Calculated properties

Cl|Si1Ge2Si1|CN at +2% strain with 25×10¹² electrons per cm² by Quantum ESPRESSO (PBE, charged gate) → electric-field-induced change in Eg -59 meV, gate voltage 1.60 V, capacitance-equivalent oxide thickness 1.59 nm
Si3O5Br2 in I-4, no. 82 by HSE06 → calculated band gap 6.43 eV